First-principles data

α-cristobalite SiO2(101) with 4.9 single silanols per nm², reaction O-Sn(tBu)(NMe2)2* + NH3 → O-Sn(tBu)(NH2)(NMe2)* + HNMe2 (co-reactant's ligand exchange; following O-H* + Sn(tBu)(NMe2)3 → O-Sn(tBu)(NMe2)2* + HNMe2; the grafted Sn is bonded to one O of the surface), 1.63 nm² cell by r²SCAN+rVV10 (remark: this method missed its lab check on barriers; a lower path may exist) => activation energy E_a measured from the adsorbed state 0.76 eV, barrier height measured from the separated reactants 0.09 eV, E(TS) − E(adsorbed products) 0.55 eV
bare Ge(100), with buckled dimers (p(2×2)), reaction SiH3(NiPr2) → SiH3* + NiPr2* (dissociative adsorption), 1.28 nm² cell by HSE06-D3(BJ)//r²SCAN+rVV10 (remark: r2SCAN+rVV10 missed its lab check on barriers) => E_a from the adsorbed state 0.72 eV, E_TS − E(separated reactants) -0.40 eV, reverse activation energy 0.82 eV, overall energy barrier (largest rise from any state to a later one) 0.72 eV